* O vacancy near the SiO2/Si3N4 interface, 0.2 Å into the amorphous Si3N4 from interface 1, at a site bonded to 2 Si: HISS (remark: one site in one model; the glass itself may hold the carrier; the defect moves or rebonds away from this site; not converged with the cell's size; the same calculation in HSE06 missed its lab check) (+2/0) charge transition level above the VBM of amorphous Si3N4 0.16 eV